Computed values

orthorhombic BeCd₃S₄ (110) (Pmn2₁, no. 31) | r2SCAN meta-GGA | E_surf 0.44 J m⁻²
cubic perovskite barium tin oxide (100) | r2SCAN meta-GGA | E_surf 1.21 J m⁻²
ZnCo2O4 (Fd-3m), (311) surface, no spin | r²SCAN+U | E_surf 2.37 J m⁻²
tetragonal SnInAgSe₄ (121) (I-4, no. 82) | r²SCAN+rVV10 (remark: may be polar) | E_surf 0.59 J m⁻²
monoclinic Mn₃LiO₆ (100) (C2/c, no. 15) | r2SCAN meta-GGA | E_surf 1.11 J m⁻²
rutile manganese difluoride (210) (P4₂/mnm, no. 136) | r²SCAN+U | E_surf 0.68 J m⁻²
CuAuS (Cmme), (111) surface | r2SCAN meta-GGA (remark: perhaps lowered by a distortion) | E_surf 0.33 J m⁻²
tetragonal Zn₂AgCu (001) (P4/mmm, no. 123) | r2SCAN meta-GGA | E_surf 1.15 J m⁻²